Calculated properties

Calculations on Cd3SeTe2 (Immm, #71) with r2SCAN meta-GGA yield a formation energy of -0.46 eV per atom.

With HSE06 hybrid DFT, we obtain for Hg2MgTe4Zn (P-4m2, #115) (-0.5% [001] uniaxial strain) a lattice constant a of 4.559 Å, a lattice constant c of 12.79 Å, a density of 6.255 g/cm³, a mean distance to the nearest neighbour of 2.762 Å, a shortest distance from Hg to its first shell of neighbours of 2.830 Å and a longest distance from Hg to its first shell of neighbours of 2.832 Å.

Calculations on Ag2SSe3SiZn (Cm, #8) ((001) in-plane biaxial strain of +1.2%) with HSE06 hybrid DFT yield a calculated band gap of 1.89 eV.

Calculations on C8H20AsLiO4 (C2/c) with LDA+SOC yield a largest spin moment on one atom of 0.689 μB and a largest orbital moment on one atom, in size of 0.012 μB.

With EAM (force field), we obtain for TiCu2Al (P4/mmm) (remark: doubtful: it relaxed to a cell whose proportions differ from the given one's by over 8%) an elastic constant C44 of 57.26 GPa, a Poisson's ratio (Hill average) of 0.334, a longitudinal speed of sound in a polycrystal of 4.456 km/s, a transverse speed of sound in a polycrystal of 2.226 km/s and an elastic Debye temperature of 303.8 K.

With CAM-B3LYP, we obtain for GeK2PbSe4Sn (Cm, #8) a calculated band gap of 4.03 eV.

Calculations on Fe2K6O5 (Cm, #8) with r2SCAN meta-GGA yield a lattice constant a of 6.908 Å, a lattice constant b of 11.31 Å, a lattice constant c of 6.622 Å, a density of 2.744 g/cm³, a mean distance to the nearest neighbour of 2.222 Å and a β of the conventional cell of 94.39 °.

Calculations on Hg2MgSe4Zn (Fmm2, #42) with PET-MAD-S 1.6 (machine-learned potential) yield a volume of 27.0 Å³ per atom.

With PET-OMat-S (machine-learned potential), we obtain for Cu3Li4 (I4/mmm, #139) a bulk modulus of 35 GPa.

With SCAN, we obtain for BiNiRhSbSr (P4/nmm, #129) (remark: doubtful: it includes the strain energy of another functional's geometry) a formation energy of -0.59 eV per atom.

Calculations on F6InTl (R-3, #148) with r2SCAN meta-GGA (remark: doubtful) yield a hole mass (harmonic mean over directions) of 2.192 m_e.

Calculations on Pd2Ni (I4/mmm) (spins ferromagnetic) with DFT (PBEsol) yield a bulk modulus of 207 GPa.

Calculations on Al4Ca2CuGa3 (P-4m2, #115) with vdW-DF3-opt1 yield a density of states within about 0.2 eV of the Fermi level of 0.218 states/eV per atom.

Calculations on C7Nb3Si4 (R3m, #160) with r2SCAN meta-GGA yield a density of states within about 0.4 eV of the Fermi level of 0.337 states/eV per atom.

Calculations on LaAuAl (C2/m) with r2SCAN meta-GGA yield an elastic Debye temperature of 189.1 K.

Calculations on Ge4HfRu4Zr2 (Immm, #71) with HSE06 hybrid DFT yield a density of states within about 0.4 eV of the Fermi level of 0.444 states/eV per atom.